compound & symmetry & case & theory & remark & substitutional energy [eV] \\
\hline
rock-salt scandium monoselenide & - & point defect $\mathrm{Ta_{Sc}}$, 1 out of 16 & r²SCAN & doubtful & 3.60 \\
PdSe2 & Pa-3 & Re substituting for Pd, 1 in 8 & GGA-PBEsol & - & 0.24 \\
Mg3La2Zn3 & R3m & Ni substituting for Zn (site 1 of 3), 1 in 12 & BEEF-vdW & doubtful: it includes the strain energy of another functional's geometry & 0.23 \\
La3BiO7 & Cmcm & Ba substituting for La (7-fold site), 1 in 12 & r²SCAN & doubtful: two programs disagree under PBEsol & 4.57 \\
cubic perovskite thallium manganese trichloride & Pm$\bar{3}$m, no. 221 & point defect $\mathrm{I_{Cl}}$, 1 out of 18 & r²SCAN & - & 1.31 \\
Ni$_{3}$Pd$_{3}$Co$_{2}$ & Cm, no. 8 & point defect $\mathrm{Ag_{Pd}}$ (next to 2 Co, 5 Ni and 5 Pd), 1 out of 9 & PET-OMat-S (machine-learned potential) & - & 0.49 \\
Sn$_{2}$ZnMgAs$_{4}$ & I$\bar{4}$, no. 82 & point defect $\mathrm{Ga_{Mg}}$, 1 out of 5 & GGA-PBEsol & - & 0.77 \\
GST-124 & R3m, no. 160 & point defect $\mathrm{Cl_{Te}}$ (next to 6 Sb), 1 out of 28 & SOGGA11 & doubtful: it includes the strain energy of another functional's geometry & 1.27 \\
AgHg2BS4 & Pmn21 & Cl substituting for S (site 3 of 3), 1 in 16 & HSE & - & 0.78 \\
AgRh$_{2}$Zr$_{2}$ & P4/mbm, no. 127 & point defect $\mathrm{Nb_{Zr}}$, 1 out of 12 & r2SCAN+SOC & doubtful: it includes the strain energy of another functional's geometry & 1.07 \\
Sn$_{3}$La$_{5}$O & Fmmm, no. 69 & point defect $\mathrm{Cl_{O}}$, 1 out of 4 & HSE & doubtful: it includes the strain energy of another functional's geometry & 3.49 \\
Cd$_{7}$S$_{2}$Se$_{3}$Te$_{2}$ & Cm, no. 8 & point defect $\mathrm{Sb_{Te}}$ (site 2 of 2), 1 out of 6 & HSE & - & 1.81 \\
NiBa$_{2}$P & R3m, no. 160 & point defect $\mathrm{Sr_{Ba}}$ (site 2 of 2), 1 out of 14 & r²SCAN & - & -0.04 \\
Zr5Si4 & P63/mcm & As substituting for Si (13-fold site), 1 in 16 & HSE & - & -0.89 \\
Ta2CS2 & - & Nb substituting for Ta in a sheet, 1 in 14 & N12 & doubtful: it includes the strain energy of another functional's geometry & 0.06 \\
NiBaGe & Pnma, no. 62 & point defect $\mathrm{Sb_{Ge}}$, 1 out of 8 & GGA-PBEsol & - & -0.44 \\
Al$_{5}$In$_{2}$Sb$_{7}$ & I$\bar{4}$m2, no. 119 & point defect $\mathrm{Sn_{Al}}$ (site 3 of 3), 1 out of 10 & optB88-vdW & - & 1.22 \\
Sr$_{4}$N$_{2}$BrI & R$\bar{3}$m, no. 166 & point defect $\mathrm{O_{N}}$, 1 out of 8 & MS-PBEl & doubtful: it includes the strain energy of another functional's geometry & -2.61 \\
Hf2Zr2VS10 & C2/m & Ga substituting for Zr, 1 in 4 & MACE-MPA-0 (machine-learned potential) & doubtful: it includes the strain energy of another functional's geometry & 3.78 \\
CdAg$_{4}$Ge$_{2}$S$_{7}$ & Cc, no. 9 & point defect $\mathrm{Pd_{Ag}}$ (site 4 of 4), 1 out of 8 & GGA-PBEsol & doubtful & 0.62 \\
TiHf$_{3}$O$_{8}$ & P$\bar{4}$3m, no. 215 & point defect $\mathrm{F_{O}}$ (3-fold site), 1 out of 16 & GGA-PBEsol & - & 1.01 \\
rock-salt ZnO & Fm-3m & Rh substituting for Zn, 1 in 16 & GGA-PBEsol & - & 3.30 \\
double perovskite ReZnBa$_{2}$O$_{6}$ & - & point defect $\mathrm{Sr_{Ba}}$, 1 out of 8 & r2SCAN+rVV10 & - & 0.13 \\
thoreaulite (SnTa$_{2}$O$_{6}$) & - & point defect $\mathrm{Sc_{Ta}}$, 1 out of 8 & r2SCAN+rVV10 & doubtful: it includes the strain energy of another functional's geometry & 1.06 \\
AlZn$_{2}$CuTe$_{4}$ & I$\bar{4}$2m, no. 121 & point defect $\mathrm{Sn_{Al}}$, 1 out of 5 & HSE & - & 1.80 \\
beta-MoGe2 & I4/mmm & Zn substituting for Ge, 1 in 18 & GGA-PBEsol & - & 0.54 \\
InZnLa & P31m, no. 157 & point defect $\mathrm{Ga_{Zn}}$ (next to 3 In and 6 La), 1 out of 9 & r²SCAN & - & -0.55 \\
D022 niobium trialuminide & I4/mmm, no. 139 & point defect $\mathrm{Co_{Al}}$ (site 2 of 2), 1 out of 27 & r²SCAN & - & 1.19 \\
AuZr$_{4}$Ge & P4/mcc, no. 124 & point defect $\mathrm{Si_{Ge}}$, 1 out of 4 & BEEF-vdW & doubtful: it includes the strain energy of another functional's geometry & -0.19 \\
SnNi$_{2}$Sb & Pmmn, no. 59 & point defect $\mathrm{Al_{Sb}}$, 1 out of 8 & PET-OMat-S (machine-learned potential) & - & -0.05 \\
CoPd2Al3 & P4/mmm & Fe substituting for Co, 1 in 4 & r2SCAN+rVV10 & doubtful & 0.54 \\
α-PbO2-type GeO2 & Pbcn & Se substituting for Ge, 1 in 8 & PBEsol+D3(BJ) & doubtful: it includes the strain energy of another functional's geometry & 4.44 \\